We ran r²SCAN on CdZrN$_{2}$ [I4$_{1}$/amd] and found that its density is 7.396 g/cm³, its mean distance to the nearest neighbour is 2.235 Å, its lattice constant a is 4.561 Å, its lattice constant c is 10.00 Å and its mean distance from the Zr site to its 6 nearest neighbours is 2.270 Å.
When Y2Mn2Ga2B [C2/m] is calculated with r²SCAN, the density is 6.239 g/cm³, the mean distance to the nearest neighbour is 2.287 Å, the lattice constant a is 10.43 Å, the lattice constant b is 3.752 Å, the lattice constant c is 7.099 Å and the β of the conventional cell is 123.0 °.
We ran r²SCAN on InB$_{6}$N$_{4}$As$_{3}$ [Imm2] and found that its density is 5.306 g/cm³, its mean distance to the nearest neighbour is 1.826 Å, its lattice constant a is 3.045 Å, its lattice constant b is 3.050 Å, its lattice constant c is 31.03 Å and its mean distance from the As site to its 4 nearest neighbours is 1.984 Å.
When Cs$_{3}$MoO$_{3}$H$_{3}$ [R3] is calculated with HSE06, the density is 4.370 g/cm³, the mean distance to the nearest neighbour is 2.166 Å, the lattice constant a is 6.651 Å, the lattice constant c is 16.24 Å and the mean distance from the H site to its first shell of neighbours is 1.847 Å.
When CoRhAl [F$\bar{4}$3m] is calculated with r²SCAN, the density is 6.627 g/cm³, the mean distance to the nearest neighbour is 2.486 Å, the lattice constant a is 5.741 Å and the mean distance from the Rh site to its 8 nearest neighbours is 2.486 Å.
We ran r²SCAN on TiVNi2Si4 [I4/mmm] and found that its density is 5.628 g/cm³ and its mean distance to the nearest neighbour is 2.546 Å.
When Nb$_{3}$Fe$_{2}$Ni [I4/mmm] is calculated with PBEsol, the density is 8.886 g/cm³, the mean distance to the nearest neighbour is 2.607 Å, the lattice constant a is 4.267 Å, the lattice constant c is 18.44 Å and the mean distance from the Nb site to its 8 nearest neighbours is 2.630 Å.
We ran r²SCAN on Ir5Au [P4/mmm] and found that its density is 21.62 g/cm³, its mean distance to the nearest neighbour is 2.695 Å, its lattice constant a is 2.745 Å, its lattice constant c is 11.80 Å and its mean distance from the Au site to its 12 nearest neighbours is 2.836 Å.
We ran PBEsol on Rb2AgHoF6 [P4/mmm] and found that its density is 4.910 g/cm³, its mean distance to the nearest neighbour is 2.332 Å, its lattice constant a is 4.437 Å and its lattice constant c is 9.584 Å.
We ran r²SCAN on Al$_{3}$Ga$_{3}$N$_{5}$As [P3m1] and found that its density is 4.610 g/cm³, its mean distance to the nearest neighbour is 1.952 Å, its lattice constant a is 3.101 Å, its lattice constant c is 18.82 Å and its mean distance from the Al site to its 4 nearest neighbours is 1.888 Å.
When ScZr$_{2}$NbC$_{4}$ [Imma] is calculated with r²SCAN, the density is 6.168 g/cm³, the mean distance to the nearest neighbour is 2.308 Å, the lattice constant a is 6.554 Å, the lattice constant b is 9.241 Å and the lattice constant c is 6.549 Å.
We ran PBEsol on Co$_{3}$Cu$_{2}$Ni [C2/m] and found that its density is 9.309 g/cm³, its mean distance to the nearest neighbour is 2.453 Å, its lattice constant a is 8.337 Å, its lattice constant b is 2.464 Å, its lattice constant c is 6.998 Å and its β of the conventional cell is 115.9 °.